Simulation summary

Calculations on Cu3AgCl4 (space group P-43m) with PBEsol yield a frequency of the lowest Γ-point optical mode (negative values denote imaginary frequencies) of 29.75 cm⁻¹.
Calculations on MgGeN2 (space group No. 160) (-0.8% biaxial strain in the (0001) plane) with r2SCAN yield a frequency of the lowest Γ-point optical mode (negative values denote imaginary frequencies) of 158.5 cm⁻¹.
Calculations on SiO2 (space group No. 74) (+1.6% biaxial strain in the (100) plane, other dimensions held) with non-SCC DFTB (tight binding) yield a frequency of the lowest Γ-point optical mode (negative values denote imaginary frequencies) of 53.94 cm⁻¹.
Calculations on ordered CdS0.5Te0.5 (space group No. 115) with PBEsol yield a frequency of the lowest Γ-point optical mode (negative values denote imaginary frequencies) of 41.96 cm⁻¹.
Calculations on SrBaF4 (space group P4/mmm) with PET-MAD-S 1.6 (machine-learned potential) yield a frequency of the lowest Γ-point optical mode (negative values denote imaginary frequencies) of 111.0 cm⁻¹.
Calculations on ZnCd2BeSe4 (space group No. 25) with PET-OMat-S (machine-learned potential) yield a frequency of the lowest Γ-point optical mode (negative values denote imaginary frequencies) of 45.85 cm⁻¹.
With EAM (force field), we obtain for MoSi2-type AlAu2 (-1% uniaxial strain along [001]) a frequency of the lowest Γ-point optical mode (negative values denote imaginary frequencies) of 95.06 cm⁻¹.
With r2SCAN, we obtain for wurtzite Si0.5Ge0.5 (+2.4% biaxial strain in the (10-10) plane) a frequency of the lowest Γ-point optical mode (negative values denote imaginary frequencies) of 83.48 cm⁻¹.
Calculations on AlBNAs (space group P3m1) with LDA yield a frequency of the lowest Γ-point optical mode (negative values denote imaginary frequencies) of 136.9 cm⁻¹.
Calculations on ordered AlSe0.5S0.5 (space group No. 187) (-2.25% biaxial strain in the (0001) plane) with PBE+D3(BJ) yield a frequency of the lowest Γ-point optical mode (negative values denote imaginary frequencies) of 23.82 cm⁻¹, an average high-frequency dielectric constant of 6.579, a long-wavelength index of refraction (isotropic average) of 2.565 and a double refraction (ne − no) of -0.359.
With PBE, we obtain for TiHfO4 (space group Cmmm) a frequency of the lowest Γ-point optical mode (negative values denote imaginary frequencies) of -191.2 cm⁻¹, an average high-frequency dielectric constant of 6.170 and a long-wavelength index of refraction (isotropic average) of 2.484. In the lab, TiHfO4 (orthorhombic, Pbcn) shows a refractive index of 2.08 (film, at 550 nm, as deposited, XPS Hf:Ti 0.48:0.52).
With PBEsol, we obtain for InAl2Sc3N6 (space group No. 12) a frequency of the lowest Γ-point optical mode (negative values denote imaginary frequencies) of -144.7 cm⁻¹.
With MACE-MPA-0 (machine-learned potential), we obtain for AuAg9InSn (space group Pm) a frequency of the lowest Γ-point optical mode (negative values denote imaginary frequencies) of 38.05 cm⁻¹.
With MACE-MPA-0 (machine-learned potential), we obtain for TiTaAl4 (space group Imma) a frequency of the lowest Γ-point optical mode (negative values denote imaginary frequencies) of 83.78 cm⁻¹.
With PET-OMat-S (machine-learned potential), we obtain for Ni5CoFeMn (space group No. 25) a frequency of the lowest Γ-point optical mode (negative values denote imaginary frequencies) of 151.7 cm⁻¹.
With PET-MAD-S 1.6 (machine-learned potential), we obtain for In2TeS (space group R-3m) a frequency of the lowest Γ-point optical mode (negative values denote imaginary frequencies) of 60.78 cm⁻¹.